First-principles data

When a $\mathrm{S_{C}}$-$\mathrm{B_{C}}$ pair in 4H-SiC (most stable geometry for each charge state) is calculated with HSE06 hybrid DFT (remark: not checked against measurements), the (0/1−) CTL above the VBM is 3.01 eV, the pressure coefficient of the (0/-1) transition level relative to the valence band maximum is 7 meV/GPa and the pressure coefficient of the depth of the (0/-1) charge transition level below the conduction band edge is -4 meV/GPa.
When $\mathrm{Pt_{Zr}}$ in ZrHfO$_{4}$ (P$\bar{1}$) (alloy with an ordered atomic arrangement) is calculated with G0W0 from r2SCAN + r2SCAN relaxation energies (remark: spin-orbit coupling matters here, and is left out; less sure for a partly filled d or f shell; a lower state may be missing; the carriers may be the host's own; a charge may not be stable; the host's gap may be too narrow; not converged with the cell's size; not checked against measurements), the (2+/1+) CTL above the VBM is 0.25 eV.
We ran HSE06 hybrid DFT on a $\mathrm{V_{Ge}}$-$\mathrm{In_{Ge}}$ pair in Ge-I (most stable geometry for each charge state) (remark: the spin is unsure) and found that its (0/1−) CTL above the VBM is 0.17 eV, its pressure coefficient of the (0/-1) transition level relative to the valence band maximum is 2 meV/GPa and its pressure coefficient of the depth of the (0/-1) charge transition level below the conduction band edge is 49 meV/GPa.
We ran HSE06 hybrid DFT on a $\mathrm{Cu_{i}}$-$\mathrm{Zn_{Si}}$ pair in Si-I (spin state with total moment 1 μB for defect charge 0 and 0 μB for defect charge -1) and found that its (0/1−) CTL above the VBM is 0.36 eV and its (0/1−) CTL below the CBM is 0.78 eV.